First-principles data

According to rev-vdW-DF2 on r2SCAN+rVV10 geometries, one Ne atom in amorphous Si4O5N2 (at one cell's bottleneck, in a ring of 7 Si, 3 N and 4 O atoms, centred 2.17 Å from the nearest atom of the undisturbed glass, closest contact Ne to O 2.34 Å) (remark: not checked against measurements; a learned potential made the glass; the top is approximate, as no saddle converged) has a permeation activation energy EP (maximum along the most favorable pathway through the glass, measured from the free gas) of 0.90 eV and an overall diffusion barrier along the optimal minimum-energy path (MEP) through the glass, referenced to the lowest-energy site of 0.96 eV.